Calculated properties

With r2SCAN, we obtain for AlCuNa2F7 [Imma] a cell volume per atom of 12 Å3/atom.
Calculations on Zn6Au2Ca [P4/mmm] with r2SCAN (remark: metallic, and in good metals electrons carry most of the heat) yield a Pugh's ratio B/G of 3.16, a P-wave velocity V_P of 3.69 km/s, a transverse speed of sound of 1.74 km/s, an average acoustic velocity of 1.96 km/s, a Debye temp. of 226 K and a minimum phonon thermal conductivity of 0.60 W/m-K.
Calculations on SrIBr2 [C2/m] with r²SCAN+rVV10 yield a heat of formation of -1.7 eV per atom.
With r2SCAN, we obtain for MnP-type NiSi a stiffness coefficient c44 of 120 GPa, a stiffness coefficient c55 of 143 GPa and a stiffness coefficient c66 of 141 GPa.
With HSE06, we obtain for C15H10BBrF2N2 [P-1] a calculated VBM–CBM gap of 2.3 eV.
Calculations on ScNi2Si3 [I4/mmm] with r2SCAN yield a heat of formation of -0.7 eV per atom.
Calculations on Ti5Pb5O14 [P1] with r²SCAN+U yield an electron density-of-states effective mass of 5.4 m₀, a conduction-band effective DOS at 300 K of 3.1e+20 cm⁻³, a spacing of the two lowest CBs of 0.31 eV, a hole effective mass of 2.5 m₀, a hole DOS effective mass of 3.9 m₀ and an effective DOS N_v (T = 300 K) of 2e+20 cm⁻³.
Calculations on C24H14O4 [P-1] with r²SCAN+rVV10 shifted to the HSE06 gap yield a refractive index in the long-wavelength limit of 1.85, an optical permittivity ε_opt of 3.41, a refractive index at 589 nm of 1.91, an optical anisotropy Δn in the long-wavelength limit of 0.391, a refractive-index anisotropy at 589 nm of 0.448 and a reciprocal dispersive power of 18.
Calculations on Mn2Na2S3 [C2/c] with r2SCAN yield a nearest-neighbour Mn–S distance of 2.36 angstrom and a nearest-neighbour Na–S distance of 2.73 angstrom.
With r2SCAN, we obtain for GaPt2LaGe [P4/nmm] a Ge 4p partial density of states at the Fermi level per eV per Ge atom of 0.47.
With r2SCAN, we obtain for Ga3NiHf2 [Cm] an interband part of Im ε(ω) at a photon energy of 3 eV of 16 and an interband part of Im ε(ω) at a photon energy of 5 eV of 13.
With r²SCAN+U, we obtain for Li3FeO2F2 [P2/c] an electron effective mass along the c axis of 2.5 m₀.
Calculations on Sc2MgCSb [P4/mmm] with r2SCAN yield a shear modulus of 76.2 GPa, an E of 182 GPa, a ν of 0.19, a calculated density of 4.57 g/cm³, a B of 98.1 GPa and an elastic anisotropy (universal index) of 0.02.
Calculations on Os2YSi2 [I4/mmm] with r2SCAN yield a stiffness coefficient c11 of 302 GPa, a stiffness coefficient c12 of 104 GPa, a stiffness coefficient c13 of 128 GPa, a stiffness coefficient c33 of 262 GPa, a stiffness coefficient c44 of 90.8 GPa and a stiffness coefficient c66 of 119 GPa.
With r2SCAN, we obtain for Au2Mg3Sr [P6/mmm] an unscreened Drude plasma frequency ħω_p of 4.84 eV, a minimum unscreened ħω_p over polarizations of 3.97 eV, an energy of the lowest-lying plasmon of 9.30 eV, a −ε_1/ε_2 at 633 nm of 1.7, a solar absorptance α_s (opaque) of 20 % and a VLT (10 nm film) of 39 %.
With r2SCAN, we obtain for Cs2SnI6O18 [R-3] an occupation n_5p per I atom of 2.2, a DOS-weighted average of E − E_VBM over occupied I 5p states of -4.79 eV, an occupation n_2p per O atom of 5.0 and a DOS-weighted average of E − E_VBM over occupied O 2p states of -2.06 eV.